Crystal  Space group  Method  Computed band gap [eV]
NbAg2Au2  Cm  vdW-DF2  0.00
SrCaMgPAs  Cmc21  DFT (PBEsol)  1.06
HfNb2Ru3  P4/mmm  r2SCAN meta-GGA  0.00
Y3BiO4Se2  Amm2  DD-PBE0  2.65